First-principles data

We ran PBEsol ΔSCF on r2SCAN+rVV10 geometries on a surface Ru atom (bonded to 6 Al and 4 Ru, and to Br of the adsorbate; level with the adsorbate-free surface's top heavy atom; one of 3 alike) beside reacted SiBr4 (split into BrSi (on Ru), 2 × Br (on Al and Ru) and Br (on Ru)) on bare RuAl(110) (coverage 1.00 per nm²) (remark: its lab check passed, but had no case like this; its calibration, in a metal, may not carry over; other products may be lower) and found that its Ru 3d5/2 binding energy (referenced to the Fermi level, calibrated to one measured line) is 278.74 eV.
We ran PBEsol ΔSCF on r2SCAN+rVV10 geometries on a surface Ru atom (bonded to O and 9 Ru, and to 2 Si of the adsorbate; 1.2 Å below the adsorbate-free surface's top heavy atom) beside reacted Si2H6 (split into 2 × SiH2 (on O and Ru) and 2 × H (on Ru)) on Ru(0001) surface with a 1/4 ML p(2×2) oxygen adlayer in hcp hollow sites (adsorption density 0.99 nm⁻²) (remark: its lab check passed, but had no case like this; other products may be lower) and found that its Ru 3d5/2 binding energy (referenced to the Fermi level, calibrated to one measured line) is 279.93 eV and its XPS chemical shift of Ru 3d5/2 from the substrate component is -0.06 eV.
When a Ru atom (in C7H9Ru; bonded to 5 C, and to 2 N of the surface) of the adsorbed product of the step N-H* + Ru(EtCp)2 → N-Ru(EtCp)* + EtCpH on β-Si3N4(0001) surface with 6.0 NH2 and 6.0 NH groups per nm² (adsorption density 0.67 nm⁻²) is calculated with PBEsol ΔSCF on r2SCAN+rVV10 geometries (remark: its lab check passed, but had no case like this; its calibration, in a metal, may not carry over; the product may have lower forms; less sure for a transition metal in a compound), the Ru 3d5/2 XPS peak position on a binding-energy scale zeroed at the adsorbate-free surface's vacuum level and calibrated with one measured line is 284.07 eV.